DFT results

When a neutral Bi vacancy in Ca5Si2Bi (Fmmm) (32-atom cell, from the pure elements) is calculated with LDA (remark: doubtful: it includes the strain energy of another functional's geometry), the defect formation energy is 3.5 eV.

When Co3GaAl2 (P4/mmm) is calculated with PBEsol+SOC, the density of states within about 0.2 eV of the Fermi level is 0.561 states/eV per atom.